| compound | symmetry | functional | calculated electronic band gap [eV] |
|---|---|---|---|
| Sc$_4$HfZrCo$_6$ | I4/mmm | HSE | 0.00 |
| Ga$_5$PAsSb$_3$ | R3m | PBE0 | 0.64 |
| Sc4NiCu3 | P4/mmm | GGA-PBEsol | 0.00 |
| CsSrIrH$_6$ | F-43m | HSE | 4.23 |
| Ga$_2$AlTe$_3$ | C2/m | r2SCAN0 | 2.72 |
| La$_4$Pt$_3$O$_8$ | I4/mmm | HSE | 0.00 |
| Ti$_4$CuGaN$_2$ | P-6m2 | r²SCAN | 0.00 |
| NaCdGaTe$_3$ | Cm | TPSSh | 1.24 |